Calculated properties

1. Ti4Co3Ni [Amm2]: SevenNet-0 (machine-learned potential) (remark: doubtful: the cell and its end members may not have kept one structure) mixing enthalpy with respect to Cmcm TiCo and Cmcm TiNi 7.235 meV atom⁻¹
2. Ti2CoNi [Amm2]: mBEEF (remark: doubtful: it includes the strain energy of another functional's geometry) mixing enthalpy with respect to Cmcm TiCo and Cmcm TiNi 14.18 meV atom⁻¹